First-principles data

We ran r²SCAN on Ba2H3Br (P-3m1) and found that its mean longitudinal polar phonon is 69 meV.
When hole transport in chalcopyrite MgSnSb2 is calculated with r2SCAN + SOC (remark: The undoped crystal's own electrons and holes change the coefficient by 10 μV/K or more up to 10¹⁹ per cm³ at 900 K, and the second set's often at heavier doping and lower temperature too. Those values hang on the gap, and on giving electrons and holes the same relaxation time. r2SCAN usually makes a gap too narrow. HSE06 gives these bands a gap of 0.85 eV), the Seebeck coefficient at 600 K (doping 1e+18 per cm³) is 523 μV/K, the Seebeck coefficient at 600 K (doping 1e+19 per cm³) is 332 μV/K, the Seebeck coefficient at 600 K (doping 1e+20 per cm³) is 161 μV/K and the Seebeck coefficient at 600 K (doping 1e+21 per cm³) is 58 μV/K.